ordered Hg$_{0.25}$Zn$_{0.75}$CO$_{3}$ (#155)
functional: DFT-r2SCAN
mean Bader basin volume (Hg): 17.4 Å³
mean Bader basin volume (Zn): 8.8 Å³
mean Bader basin volume (C): 2.9 Å³
mean Bader basin volume (O): 12.4 Å³

Rb2HfCl4F2 (C2/m)
functional: r²SCAN+rVV10
electron density of states mass: 3.7 m_e
effective density of conduction states at 300 K: 1.8e+20 per cm³
distance to the next conduction band: 1.00 eV
hole mass: 3.2 m_e
hole density of states mass: 4.6 m_e
effective density of valence states at 300 K: 2.5e+20 per cm³

Na$_{2}$Sc$_{2}$NpS$_{6}$ (#12)
functional: r²SCAN shifted to the HSE06 gap
onset of direct absorption at 1 per μm: 3.14 eV
theoretical onset above band gap: 0.23 eV
onset of direct absorption at 10 per μm: 3.74 eV
direct absorption at 589 nm: 0.00 per μm
efficiency of an ideal solar cell 0.5 μm thick by direct absorption: 3.0 %

C$_{9}$H$_{9}$NNaO$_{7}$PS (#2)
functional: r²SCAN+rVV10
formation energy: -0.67 eV per atom

Ca$_{2}$Cu$_{4}$GaSn$_{3}$ (#115)
functional: DFT-r2SCAN
plasma frequency: 5.84 eV
rms Fermi velocity: 8.40 ×10⁵ m/s
resistivity times mean free path: 12.4 ×10⁻¹⁶ Ω m²
lowest plasma frequency: 5.39 eV
highest plasma frequency: 6.05 eV
resistivity times mean free path along best axis: 11.2 ×10⁻¹⁶ Ω m²

AuSb (#194)
functional: DFT-r2SCAN
permittivity at 633 nm (ε1): -13
permittivity at 633 nm (ε2): 18

La$_{2}$ScSnC (#123)
functional: DFT-r2SCAN
volume: 25.4 Å³ per atom

monoclinic In1 P1 Se5 Ti1 (#12)
functional: DFT-HSE06
theoretical band gap: 0.74 eV

CsLiHfSe$_{3}$ (#63)
functional: DFT-r2SCAN
r2SCAN gap without the coupling: 1.45 eV

Sc$_{2}$SbTe (#194)
functional: r²SCAN+rVV10
quadrupole coupling size (Sb): 39.9 MHz
highest NQR line (Sb): 12.0 MHz
field gradient Vzz (Te): -0.76 ×10²¹ V/m²
field gradient's asymmetry (Te): 0.00

ZrTiCoPd (#99)
functional: DFT-r2SCAN
net magnetic moment: 0.20 μB per atom

TbPdAs (#62)
functional: DFT-r2SCAN
interband ε2 (0.5 eV): 7.4
interband ε2 (0.75 eV): 7.9
interband ε2 (1 eV): 13
interband ε2 (1.25 eV): 12
interband ε2 (1.5 eV): 14
interband ε2 (2 eV): 18